DFT results

| crystal | case | functional | remark | result |
|---|---|---|---|---|
| anatase cell of 8 TiO2 units with 1 Zn and 2 Sb occupying Ti positions | stress-free P2 structure, lowest-energy arrangement identified | DD-PBE0 on r2SCAN+rVV10 geometries | not checked against measurements | calculated band-gap energy 3.91 eV |
| Ca-Hf co-doped wurtzite GaN with 25% Ca and 25% Hf on the cation sites | fully relaxed Ga24Ca12Hf12N48 supercell, one special quasi-random structure | HSE06 on r2SCAN+rVV10 geometries | this method missed its lab check | calculated band-gap energy (counting any defect levels) 2.46 eV |